Within PET-OMat-S (machine-learned potential), PdNiGe₂ in Pmn2₁, #31 (biaxially strained by +0.75% in the (001) plane) is found to have a strain energy per atom of 0.826 meV/atom and an average in-plane normal stress (+ tensile, − compressive) of 1.144 GPa. WTiO₄ in P2₁/c, #14 (uniaxial strain ∥ [100]: +2%, transverse dimensions constant) was studied in PET-OMat-S (machine-learned potential), where its strain energy per atom equals 4.399 meV/atom and its uniaxial stress (+ tensile, − compressive) equals 6.003 GPa. CoZnO₂ in P3m1, #156 (under biaxial strain of +2.4% in the (0001) plane, other dimensions fixed) was studied in PET-OMat-S (machine-learned potential), where its strain energy per atom equals 12.43 meV/atom and its average in-plane normal stress (+ tensile, − compressive) equals 6.225 GPa. Bi4Se3Te3 in Pm (+1.5% biaxial strain in the (001) plane, other dimensions held) was studied in GFN1-xTB (tight binding), where its strain energy per atom equals 4.882 meV/atom and its average in-plane normal stress (+ tensile, − compressive) equals 1.800 GPa. Within PBEsol, Ba2TiSnO6 in Amm2 (+2.4% uniaxial strain along [100], other dimensions held) is found to have a strain energy per atom of 6.098 meV/atom and a uniaxial stress (+ tensile, − compressive) of 6.219 GPa. ordered In₀.₆₂₅Ga₀.₃₇₅Se in P3m1, #156 (shear strain of +1.2% between the [0001] and [11̄00] directions) was studied in rev-vdW-DF2, where its strain energy per atom equals 0.119 meV/atom and its shear stress σ_s equals 0.113 GPa. ZrGeO₄ in R3̄m, #166 (shear strain of +2.4% between the [11̄00] and [0001] directions) was studied in rigid-ion Morse (force field), where its strain energy per atom equals 0.619 meV/atom and its shear stress σ_s equals 0.312 GPa. cuprite (Cu₂O) (biaxially strained by +1.5% in the (001) plane) was studied in PBE, where its strain energy per atom equals 0.864 meV/atom. Within rigid-ion Morse (force field), ZrTi3O8 in Cm (+1.5% shear strain between [001] and [010]) is found to have a strain energy per atom of 0.687 meV/atom and a shear stress σ_s of 1.213 GPa. Ca3BN3 in P4/mmm (+2.25% uniaxial strain along [100]) was studied in PET-OMat-S (machine-learned potential), where its strain energy per atom equals 3.124 meV/atom and its uniaxial stress (+ tensile, − compressive) equals 3.036 GPa. CrFeAs₂ in P3̄m1, #164 (under biaxial strain of +1.5% in the (0001) plane, other dimensions fixed) was studied in MACE-MPA-0 (machine-learned potential) (remark: doubtful: it relaxed to a cell whose proportions differ from the given one's by over 8%), where its strain energy per atom equals 3.487 meV/atom and its average in-plane normal stress (+ tensile, − compressive) equals 2.380 GPa. Within PBE, zincblende GaN (uniaxial [001] strain of +2.4%) is found to have a strain energy per atom of 3.512 meV/atom and a uniaxial stress (+ tensile, − compressive) of 4.173 GPa.